| compound | system | theory | remark | adsorption energy (negative if bound) [eV] |
|---|---|---|---|---|
| α-cristobalite SiO2(101) with 4.9 Si-H per nm² and adsorbed SiCl4 | associative (non-dissociative) adsorption at 0.61 nm⁻² | CCSD(T)-corrected RPA+rSE//r²SCAN+rVV10 | not checked against measurements | -0.30 |